First-principles data

phonons alone in PBEsol, at 300 K run on YBC (Cmcm) finished: electron mean free path at 300 K = 10.4 nm
DD-r2SCANH with spin-orbit coupling run on trigonal La2GeI2 (P-3m1, no. 164) finished: calculated band gap = 0.80 eV
the learned potential PET-MAD, at its own relaxed structure and not DFT's run on tetragonal Ti2Ir3Au3 (P4/mmm, no. 123) finished: volume after relaxation with a machine learning potential = 16.12 Å³/atom, E_f (MLIP energies, MLIP-relaxed geometries) = -0.466 eV/atom, machine-learned force field energy above the hull of competing phases at MLFF-optimised geometries = 122 meV atom⁻¹
HSE06 hybrid DFT run on orthorhombic CsCuS (Cmcm, no. 63) finished: formation enthalpy = -0.90 eV/atom
r2SCAN+rVV10, for the best-conducting or the mean polarisation run on tetragonal AgAlCl5 (I-4, no. 82) finished: lowest plasmon energy (best-conducting or mean polarization) = 2.23 eV
GGA-PBEsol run on rhombohedral Ca2Al3Si (R-3m, no. 166) finished: calculated band gap = 0.00 eV
PBEsol with the coupling to phonons run on hexagonal LaRh6Si4 (P-6m2, no. 187) finished: Sommerfeld constant γ = 10.37 mJ/(mol K²)
HSE06 hybrid DFT run on titania(B) finished: calculated Eg^dir = 4.58 eV [measured: TiO2 (anatase, I41/amd): smallest direct gap = 3.5 eV]